First-principles data

Task: estimate the GGA-PBEsol result for WPd2Au [R-3m].
Answer: bulk modulus 218 GPa

Task: estimate the HSE result for Ba2BiBr [R-3m] (on the lattice of Ba2BiI).
Answer: bulk modulus 14 GPa